Computed values

Formula & Case & Functional & Remark & Result \\
\hline
Ru(0001) slab with an ordered (2×2) overlayer of O adatoms in threefold hcp positions (¼ monolayer) & C atom (bonded to 3 H and N; C-N 1.40 Å; one of 3 alike) of intact adsorbed Al(NMe2)3, coverage = 0.99/nm2 & RPBE ΔSCF on r²SCAN+rVV10 geometries & its lab check passed, but had no case like this & C 1s binding energy (referenced to the Fermi level, calibrated to one measured line) 284.99 eV \\
amorphous SiO2 with 4.1 OH groups/nm² & C atom (in C5H15N2Si; bonded to 3 H and N; one of 4 alike) of the adsorbed product of the step O-H* + SiMe2(NMe2)2 → O-SiMe(NMe2)2* + CH4, coverage = 0.69/nm2 & PBEsol ΔSCF on r²SCAN+rVV10 geometries & its lab check passed, but had no case like this; one small patch, and a learned potential made the glass; the surface is metastable, as it has a lower form; the product may have lower forms & C 1s binding energy (referenced to the vacuum level of the adsorbate-free surface, calibrated to one measured line) 290.86 eV \\